DFT results

Ir₁₀TaTi in Pmma, 2 + 2 superlattice | r2SCAN | mean distance from Ta to its 12 nearest neighbours 2.742 Å